First-principles data

compound	case	method	remark	net Bader charge on the Cu atom [e]	Σq_Bader over the ligands [e]	outward displacement Δz of the copper atom [Å]	shortest Cu-surface bond distance, d_min [Å]	number of remaining Cu–surface bonds
pristine CuO(111) surface	top Cu atom (originally bonded to 3 O) carrying 2 acnac (the surface has 2 H on its O atoms; acnac = 4-iminopent-2-en-2-olate), 1.39 nm² supercell	r²SCAN+rVV10	a state may be metastable; another spin state is close in energy; includes a change of distant moments; its electronic state is in doubt; r2SCAN+rVV10 distorts this crystal's cell	1.17	-1.05	2.51	2.22	1